Compound; Space group; Case; Functional; Remark; Result
wurtzite GaN; P63mc; As on N's site next to B on Ga's site, charge +1, spin 1/2, about Cs symmetry, nucleus: Ga with 3 N at 1.92 to 1.93 Å and 1 As at 2.31 Å, 2.31 Å from the atom with the most spin, mean of 2 alike; HSE06 hybrid DFT; the isotropic part lacks core polarization; "⁶⁹Ga A-tensor eigenvalue of least magnitude -25.4 MHz; intermediate-magnitude principal value of the ⁶⁹Ga hyperfine tensor -38.9 MHz; principal value of A(⁶⁹Ga) with the greatest magnitude -40.2 MHz"
amorphous ternary oxide containing indium and zinc in a mole ratio of 5 to 1; -; "O atom (neighbours In at 2.06 Å (which has 5 O), Zn at 2.10 Å (4 O), Zn at 2.15 Å (5 O), In at 2.29 Å (5 O); 2.8 Å from the defect) at an O vacancy (charge +2; the missing O was bonded to 2 In and 1 Zn; nearest metals Zn at 2.3 Å, In at 2.5 Å, In at 2.9 Å, Zn at 3.2 Å and In at 3.2 Å), 1 eV broadening, energy scale calibrated to ZnO's measured peak"; r2SCAN with half a core hole; "such values missed their lab check; a learned potential made the glass"; "leading-edge position of the O K-edge XAS at σ_abs = 0.25 Mb 530.98 eV; centroid energy of the O K-edge absorption spectrum between 528 and 548 eV 538.30 eV; location of the 1st of 4 maxima in the O K-edge absorption cross-section 533.2 eV; photon energy of O K-edge absorption peak 2 of 4 535.9 eV; O K-edge absorption peak energy (3rd of 4 peaks) 540.4 eV; O K-edge XANES peak energy (peak 4 of 4) 545.4 eV"
reaction Co(EtCp)2* + H* → Co(EtCp)* + EtCpH* on Co/Si-terminated CoSi2(110); -; EtCpH: 1-ethylcyclopentadiene; rev-vdW-DF2; "this method missed its lab check; DFT didn't follow the whole path"; Ea relative to separately adsorbed reactants 1.65 eV
amorphous oxide with a metal composition of In:Ga:Zn = 2:3:1; -; "O atom (bonded to 1 In, 1 Ga and 1 Zn; 2.02 Å from the defect) at interstitial H (charge -1; as a hydroxyl; nearest metals Ga at 2.3 Å, Zn at 2.5 Å, Zn at 2.8 Å, Ga at 2.9 Å and In at 2.9 Å)"; HSE06 on r2SCAN geometries; "such values missed their lab check; a learned potential made the glass; it may ionize in a larger cell; metals trap two of the electrons, and in HSE06 such forms are almost never as stable as charge +1"; NQCC C_Q for ¹⁷O 4.43 MHz
amorphous Ta2O5 with 4.7 OH per nm²; -; "surface Ta atom (bonded to 5 O, and to O of the adsorbate; 3.8 Å below the adsorbate-free surface's top heavy atom) beside intact adsorbed MeOH, coverage 0.79 per nm²"; r2SCAN ΔSCF on r2SCAN+rVV10 geometries; "its lab check passed, but had no case like this; one small patch, and a learned potential made the glass; the surface is metastable, as it has a lower form; its calibration, in a metal, may not carry over; less sure for a transition metal in a compound"; Ta 4f7/2 binding energy (referenced to the vacuum level of the adsorbate-free surface, calibrated to one measured line) 30.88 eV
In2O3 (amorphous); -; "O atom (of a hydroxyl; neighbours In at 2.12 Å (which has 5 O), In at 2.19 Å (6 O); H at 0.988 Å; 0.99 Å from the defect) at interstitial H (charge +1; as a hydroxyl; nearest metals In at 2.5 Å, In at 2.6 Å, In at 2.7 Å, In at 2.8 Å and In at 3.0 Å), 1 eV broadening, energy scale calibrated to ZnO's measured peak"; r2SCAN with half a core hole; "not checked against measurements; a learned potential made the glass"; "O K-edge XAS peak cross-section (1st of 2 peaks) 0.66 Mb; maximum cross-section σ_max of O K-edge absorption peak 2 of 2 1.29 Mb"
niobium trialuminide; I4/mmm; bismuth diffusing by the vacancy mechanism, on Al's site, paired with a vacancy of Al; optB86b-vdW on r2SCAN geometries; the same calculation in r2SCAN missed its lab check; diffusion activation energy at constant vacancy concentration 0.19 eV
AlN(000-1):H; -; reaction GaCH3(g) + H* → GaH(CH3)* (insertion in a surface bond) at a surface N atom, H on three top atoms in four, 1.00 nm² cell; r2SCAN+rVV10; -; "Bader partial charge of the reacting nitrogen atom at the transition state -2.26 e; Bader partial charge of the reacting hydrogen atom at the transition state 0.00 e; Bader partial charge of the reacting gallium atom at the transition state 0.88 e"
gas-phase protolysis Rh(EtCp)(CO)2 + PH3 → Rh(PH2)(CO)2 + EtCpH; -; EtCpH: 1-ethylcyclopentadiene; PW6B95-D3(BJ)//ωB97X-D3(BJ); "the same calculation in ωB97M-V missed its lab check on activation energies; the saddle lies below the separated products"; activation enthalpy at 298 K relative to the separated reactants on the singlet surface 90.3 kJ/mol
gas-phase proton-transfer reaction TaHI4 + H2 → TaH2I3 + HI; -; -; transition-state theory with Eckart tunneling on ωB97M-V//ωB97X-D3(BJ); this method missed its lab check on rates; "log10 k at 100 °C (high-pressure limit, k in cm³ molecule⁻¹ s⁻¹) -28.3; log10 k at 200 °C (high-pressure limit, k in cm³ molecule⁻¹ s⁻¹) -24.7; log10 k at 300 °C (high-pressure limit, k in cm³ molecule⁻¹ s⁻¹) -22.4; log10 k at 400 °C (high-pressure limit, k in cm³ molecule⁻¹ s⁻¹) -20.7"
AlH(CH3)2 on the Al/Ir-terminated (110) surface of IrAl at an initial CH2CHCH2 coverage of 2.9 nm⁻²; -; 1.02 nm² cell; RPBE//rev-vdW-DF2; the same calculation in rev-vdW-DF2 missed its lab check on clean surfaces; adsorption energy E_ads (negative = bound) -1.69 eV
NiCl2* → NiCl* + Cl* on Ni/Si-terminated NiSi(111) with 5.2 preadsorbed CH3 per nm²; -; 1.16 nm² cell; RPBE//rev-vdW-DF2; "the barrier may be too high, as the path starts above the reactants' lowest state; the layer rearranges into a higher form than its reference, and a lower one may exist"; "Ea of the reverse step, with the products adsorbed apart as the reference 0.71 eV; transition-state energy relative to the gas-phase reactant -1.13 eV; transition-state destabilization relative to the clean surface, both energies referenced to the gas (positive = less stable) 1.64 eV"
Al4Sb3As; P-43m; O_Sb, an ordered alloy; r2SCAN+rVV10 with HSE06 band edges; this method missed its lab check on levels; "ZPL position for hole capture by a center of charge 0 0.74 eV; reorganisation energy λ for hole capture by a centre of charge 0 0.51 eV; average phonon energy ⟨ħω⟩ for hole trapping at a defect of charge 0 25 meV; lower bound on the electron–phonon coupling strength (Huang–Rhys S) for hole capture at defect charge 0 20.1; classical barrier height Eb for nonradiative h⁺ capture at q = 0 0.03 eV"
a single Mn adatom on bare ZrN(100); -; unreacted with the surface; DFT (PBEsol); the same calculation in r2SCAN+rVV10 missed its lab check; atomic binding energy to the surface, referenced to the atom in vacuum (positive if bound) 2.30 eV
Pca2₁ HfO2 with 6.25% Mg on cation sites, compensated by vacancies on 3.12% of O sites; -; (001) film at -2% biaxial strain, one quasi-random Hf30Mg2O62 cell; r2SCAN+rVV10; not checked against measurements; "orientationally averaged static dielectric constant, clamped cell 20.6; εzz^S (static, z along the film normal) 23.6; ⟨ε∞⟩ 4.61; ε11^S (static, a = long axis) 17.8; clamped static relative permittivity along b 20.4; low-frequency dielectric constant along [001], the polar axis, at constant strain 23.6"
hydrogen-terminated germanium (111) surface with a single hydrogen atom on every outermost germanium atom; -; ordered monolayer of the alkyne C10H18 (Ge-H* + R-C≡CH → Ge-CH=CHR*, R = octyl), 3.61 molecules per nm², 1 per cell; BEEF-vdW on rev-vdW-DF2 geometries; not checked against measurements; energy change per molecule on reaction of the gas with the uncoated surface (negative if energy is released) -2.24 eV
the reaction CH3CH2OH* → CH3CHOH* + H* on Mo(110) precovered with 2.9 (CH3)3CN per nm²; -; 1.75 nm² cell; harmonic transition-state theory on RPBE//rev-vdW-DF2; any barrier to entering the layer is left out; log10 of the probability of reaction per impinging gas molecule at 300 °C, provided the layer does not block it -18.1
cleavage of RuF5* into RuF4* + F* on a RuAl(100) slab terminated by Al and pre-covered by 4.7 C2H5 per nm²; -; 1.07 nm² cell; rev-vdW-DF2; the layer rearranges into a higher form than its reference, and a lower one may exist; "transition-state Ru–F bond length for the bond being broken 2.68 Å; abs(ν_imag) at the TS, rigid slab 193 cm⁻¹; net QTAIM charge on the adsorbate in the transition state -3.25 e; zero-point energy correction to the forward activation energy -0.04 eV"
ceria (cerium(IV) oxide); Fm-3m; K_Ce, with the pure elements as reservoirs; r2SCAN with HSE06 band edges; not checked against measurements; "formation energy for EF in the middle of the band gap 10.09 eV; thermodynamically stable charge state at EF = E_VBM + Eg/2 -3 e"
OH-terminated m-HfO2(-111) (terminal OH: 2.3 nm⁻², bridging OH: 2.3 nm⁻²); -; "surface Hf atom (bonded to 6 O, and to Br of the adsorbate; 1.8 Å below the adsorbate-free surface's top heavy atom) beside the adsorbed product of the step O-HfBr3* + H2O → O-HfBr2(OH)* + HBr (earlier: HfBr4 binds at O-H and loses Br as HBr), coverage 0.76 per nm²"; PBEsol ΔSCF on r2SCAN+rVV10 geometries; "its lab check passed, but had no case like this; the product may have lower forms; less sure for a transition metal in a compound"; Hf 4f7/2 relative binding energy (substrate line set to zero) 0.10 eV
alpha-quartz silicon dioxide; -; Ir_Si, charge -1, spin 1, about C2 symmetry, nucleus: O with 1 Si at 1.60 Å and 1 Ir at 1.94 Å, 1.94 Å from the atom with the most spin, mean of 2 alike; DD-PBE0 on HSE06 geometries; -; "¹⁷O isotropic hyperfine coupling constant -4.22 MHz; ¹⁷O dipolar hyperfine coupling T (A∥ = a_iso + 2T) -7.39 MHz; spin-up minus spin-down electron count in the atom's Voronoi cell 0.134 electrons"
reaction Zr(N(CH3)2)3* → Zr(N(CH3)2)2* + N(CH3)2* on Al-terminated D023-ZrAl3(110); -; -; r2SCAN+rVV10//rev-vdW-DF2; this method puts whole depositions too far uphill; reaction energy for separately adsorbed reactants and products -0.56 eV
the gas-phase ion-pair formation e⁻ + SbH2(NiPr2) → SbH2⁻ + NiPr2⁺ (rearranged) + e⁻; -; -; ωB97M-V//ωB97X-D3(BJ); not checked against measurements; thermodynamic threshold energy at 0 K 5.23 eV
amorphous Si3N4 substrate covered with NH2 at 4.3 per nm² and NH at 4.3 per nm²; -; etch step (*N)3SiF + HF(g) + H2O(g) → (*N)2SiF2 + *NH + H2O(g) (HF breaking the Si-N back bond, with H2O as the proton's relay), at the Si that starts bonded to F at 1.61, N at 1.74, N at 1.74 and N at 1.75 Å, whose 1.74 Å bond breaks, 1.16 nm² cell; r2SCAN+rVV10; "this method missed its lab check on barriers; a higher saddle may lie on the way; a lower path may exist; its edge-sharing tetrahedra may be unusually reactive; one patch of a glass that a learned potential made; one site of one small amorphous model; the surface is metastable, as it has a lower form"; reaction barrier measured from the adsorbed initial state 2.23 eV